Simulation summary

| compound | space group | functional | rutile-phase energy relative to the reference structure [meV per atom] |
|---|---|---|---|
| fluorite-type O2Pb | - | DFT (r2SCAN) | -120 |
| CaCl2 | Pbca | DFT (r2SCAN) | -4 |